First-principles data

Within optPBE-vdW, monoclinic Na₂ScSbSe₂S₂ (#10) is found to have a formation energy of -1.25 eV per atom.
Within LDA, trigonal NiRhAl₄ (#156) (remark: doubtful: it includes the strain energy of another functional's geometry) is found to have a formation energy of -0.39 eV per atom.
Within WC, Cs2TeCl4Br2 (I4/mmm) (remark: doubtful: it includes the strain energy of another functional's geometry) is found to have a formation energy of -1.34 eV per atom.
Within BEEF-vdW, tetragonal Ag₂ZnSiO₄ (#82) (remark: doubtful: it includes the strain energy of another functional's geometry) is found to have a formation energy of -1.48 eV per atom.